Simulation summary

compound & symmetry & method & DOS near E$_F$ (about ±0.4 eV) [states/eV per atom] \\
\hline
intermetallic Pt$_3$AuAl$_8$ & Pm-3m, #221 & GGA-PBEsol & 0.368 \\